{"compound": "NiAs-type chromium monotelluride", "system": "biaxial ε_∥ = -2%, (0001) plane", "method": "PBEsol", "length of lattice vector a [Å]": 3.948, "c-axis lattice parameter [Å]": 6.019, "ρ [g/cm^3]": 7.340, "mean nearest-neighbour (NN) spacing [Å]": 2.731, "shortest Cr–neighbor distance in the first coordination shell [Å]": 2.731, "first-shell Cr bond distance (max.) [Å]": 3.010, "experimental value": "unstrained CrTe (NiAs type (B8), P63/mmc): a = 3.96, c = 6.17 Å (X-ray powder diffraction)"}